Task: estimate the DFT (PBE) result for Mo4Mn2C [Fd-3m].
Answer: magnetization M 0.3 μ_B/atom